At the r²SCAN+rVV10 level, the reaction Ge-H* + Ru(EtCp)2 → Ge-Ru(EtCp)* + EtCpH (Ru(EtCp)2 = bis(ethylcyclopentadienyl)ruthenium) on Ge(100)-(2×1), with one H on each dimer atom (1.28 nm² cell) shows a d_Ru-Ge (new bond, product state) of 2.30 angstrom.